DFT results

| Crystal | Space group | System | Theory | Remark | Defect formation energy [eV] |
|---|---|---|---|---|---|
| monoclinic hafnium oxide | - | neutral hafnium self-interstitial (Hfᵢ), 24-atom cell, Hf-rich | PET-MAD-S 1.6+D3(BJ) (machine-learned potential) | - | 6.2 |
| ordered Si₀.₅Ge₀.₅ | Cm, #8 | neutral vacancy on the silicon sublattice (V_{Si}) (next to 2 Ge and 2 Si), 30-atom cell, Ge-rich | optB86b-vdW | doubtful: it includes the strain energy of another functional's geometry | 2.7 |